Simulation summary

With HSE06 ΔSCF, we obtain for a Si atom (bonded to 4 C at 1.88 to 1.98 Å; 0.7 Å into the 4H-SiC from the interface at the Si face (0001) of 4H-SiC) in a stack of SiO2/4H-SiC (polar faces, model 4) (remark: atoms' shifts narrowly missed their lab check; one small model of the interface; the frozen core made Si's shifts 12% too large in test molecules) a silicon 2p binding energy minus its average over the interior of the 4H-SiC of 0.04 eV.

Calculations on Al on Ga's site next to a vacancy of Ga in InGaZnO4 [P2/m] (Ga and Zn ordered in rows, charge -2, spin 1/2, about Cs symmetry, nucleus: Zn with 5 O at 1.99 to 2.08 Å, 2.08 Å from the atom with the most spin, mean of 2 alike) with hybrid DFT (HSE06) (remark: the isotropic part lacks core polarization) yield a smallest-magnitude principal value of the ⁶⁷Zn hyperfine tensor of -9.19 MHz, an intermediate-magnitude principal value of the ⁶⁷Zn hyperfine tensor of -9.26 MHz and a largest-magnitude principal value of the ⁶⁷Zn hyperfine tensor of -10.6 MHz.

Calculations on As(NMe2)3 adsorbed on hydroxylated α-Al2O3(0001), with 15.3 bridging OH per nm² (coverage 0.73 per nm², intact) with r2SCAN+rVV10 yield a Bader charge on the adsorbate (net, positive for electron loss) of 0.00 e and a vacuum level shift upon adsorption of 0.08 eV.

Calculations on a Ga atom (bonded to 4 O; 2.35 Å from the defect) at an O vacancy holding two H (charge +2; as one H on metal and a hydroxyl; the missing O was bonded to 1 Ga and 3 Zn; nearest metals Zn at 1.8 Å, Zn at 1.9 Å, Zn at 2.1 Å, Ga at 2.4 Å and In at 3.4 Å) in non-crystalline In–Ga–Zn oxide with [In]:[Ga]:[Zn] = 1:2:1 with HSE06 on r2SCAN geometries (remark: such values missed their lab check; a learned potential made the glass) yield a ⁷¹Ga NMR quadrupolar coupling parameter C_Q of 13.1 MHz.

With ωB97X-D3(BJ), we obtain for gaseous C2H5 (name: ethyl radical) a ZPE correction of 1.623 eV, a lowest vibrational frequency in the harmonic approximation of 110 cm-1 and a highest harmonic frequency of 3273 cm-1.

Calculations on the reaction Ru(cymene)(chd) → Ru(cymene)* + chd (with one of the surface's OH pulled off it and onto the Ru in the product's settled form; Ru(cymene)(chd) = (1,3-cyclohexadiene)(p-cymene)ruthenium) on OH-covered Cu2O(100) (5.6 bridging OH per nm²), a model for native Cu oxide (1.43 nm² supercell) with optB88-vdW//r2SCAN+rVV10 (remark: not checked against measurements) yield an adsorbed-product state energy with respect to the isolated reactants of -0.08 eV, a ΔE_rxn (separated reactants → separated products) of 0.79 eV, a reaction energy including product desorption, relative to the separated reactants, with the surface annealed of 0.64 eV and an E_des of the gaseous product of 0.86 eV.

Calculations on a C atom (in C6H18HfN3; bonded to 3 H and N; one of 2 alike) of the adsorbed product of the step O-Hf(NEtMe)3* + NH3 → O-Hf(NH2)(NEtMe)2* + HNEtMe (earlier: Hf(NEtMe)4 binds at O-H and loses NEtMe as HNEtMe) on hydroxylated α-cristobalite SiO2(101) (single silanols, 4.9 OH/nm²) (surface coverage 0.61 nm⁻²) with r2SCAN ΔSCF on r2SCAN+rVV10 geometries (remark: not checked against measurements; the product may have lower forms) yield a C 1s CLS (reference: C bound to 3 H and 1 N in gas-phase TEMAHf) of 0.01 eV, an initial-state C 1s binding energy shift with respect to C bound to 3 H and N in gaseous TEMAH of 0.35 eV and a screening contribution to the C 1s binding energy shift with respect to C bound to 3 H and N in gaseous TEMAH of -0.34 eV.

Calculations on one F atom replacing one O atom in amorphous In-Ga-Zn oxide (In:Ga:Zn atomic ratio 2:2:1) (at an O site with original bond lengths of 1.83 and 1.87 Å (Ga–O) and 2.19 Å (In–O)) with HSE06 (relaxed in HSE06) (remark: a learned potential made the glass; not checked against measurements; one site in one model) yield an E_c − ε(1−/1+) of -0.54 eV.

Calculations on bond scission in a free AlCl2(SH) molecule to form AlCl2 and SH with r2SCAN-D4//ωB97X-D3(BJ) (remark: not checked against measurements) yield a BDE(0 K) of 3.85 eV.

With r2SCAN ΔSCF, we obtain for an O atom (bonded to 3 Hf at 2.02 to 2.15 Å; 1.6 Å from the defect's centre; 3.1 Å into the amorphous HfO2 from the electrode's outer plane) at an O vacancy (2.2 Å into the amorphous HfO2 from the electrode's outer plane) in a stack of pair of Ru(0001) electrodes separated by amorphous HfO2 (remark: atoms' shifts narrowly missed their lab check; one small model of the interface; the stack has a lower, rebuilt form; includes a wider rearrangement of the stack; the shift's zero is unsure by a few tenths of an eV) an O 1s XPS chemical shift from the mean binding energy 3–5.5 Å from the metal electrode in defect-free amorphous HfO2 of 0.02 eV.

With RPBE//rev-vdW-DF2, we obtain for dissociation of adsorbed MoOBr4 into MoOBr3* and Br* on Si-terminated Mo3Si(110) (remark: this method puts whole depositions too far uphill) a reaction energy at infinite separation of the adsorbed species of -0.43 eV.

Calculations on the surface reaction SiH2CH3(ad) → CH3(ad) + SiH2(ad) on Si-terminated TiSi2(021) (C49 phase, axis order a < c < b) with rev-vdW-DF2 yield a length of the breaking C-Si bond in the transition state of 2.15 Å, a ν‡ (magnitude of the imaginary frequency, fixed slab) of 240 cm-1, a Bader charge on the adsorbate in the transition state (net) of -0.51 e and a ZPE(TS) − ZPE(reactant state) of -0.06 eV.